{"compound": "wurtzite AlN doped with 25% La on the cation sites, with the dopants aligned in continuous columns along the c axis", "system": "fully relaxed Al₃₆La₁₂N₄₈ supercell, single-domain", "method": "r2SCAN+rVV10", "piezoelectric tensor component e33 at fixed internal coordinates [C/m2]": -0.61, "piezoelectric tensor component e33, internal-displacement contribution [C/m2]": 1.40, "clamped-ion elastic stiffness C33 [GPa]": 396}
{"compound": "amorphous HfO2 with 6.7 OH per nm²", "system": "C atom (in C5H9O2; bonded to 3 H and C; one of 3 alike) of reacted tBuCOOH (split into C5H9O2 (on Hf) and H (on O)), coverage 0.84 per nm²", "method": "HSE06 ΔSCF on r2SCAN+rVV10 geometries", "remark": "its lab check passed, but had no case like this; one small patch, and a learned potential made the glass; other products may be lower", "binding energy Eb of the carbon 1s level with respect to the vacuum level of the surface without adsorbates (calibrated to one measured line) [eV]": 289.98}